hydroxylated α-cristobalite SiO2(101) (single silanols, 4.9 OH/nm²), band of the O-H stretch of weakly hydrogen-bonded OH bonded to Si (one mode per cell) at the reacting site before the step Ge-O-H* + Hf(NMe2)4 → Ge-O-Hf(NMe2)3* + HNMe2 (earlier: GeCl4 binds at O-H and loses Cl as HCl, then H2O replaces the grafted group's Cl with OH, releasing HCl (three times)), 1.6 nm² per periodic cell
functional: r²SCAN+rVV10
remark: not checked against measurements
infrared intensity I_⊥ (per cell, field perpendicular to the surface plane): 2.8 km/mol

o-hafnium dioxide [#29], Y_Hf-F_O associate, charge -1, spin 1/2, on the O site with 3 Hf at a mean 2.10 Å, about C1 symmetry, nucleus: O with 3 Hf at 2.05 to 2.17 Å and 1 Y at 2.91 Å, 2.17 Å from the atom with the most spin
functional: PBEsol on HSE06 geometries
remark: this charge is never the stable one; the electron may be partly the host's own
¹⁷O isotropic hyperfine coupling constant: -9.40 MHz
¹⁷O anisotropic hfi parameter (A∥ − a)/2: -5.02 MHz
¹⁷O NQCC: 1.46 MHz
local spin population from Voronoi analysis: 0.065 electrons